{"formula": "Pd-In compound Pd₂In₃", "sg": "P3̄m1", "xc": "r²SCAN+rVV10", "density of electronic states g(E) within roughly 0.4 eV on either side of the Fermi level [states/eV per atom]": 0.262}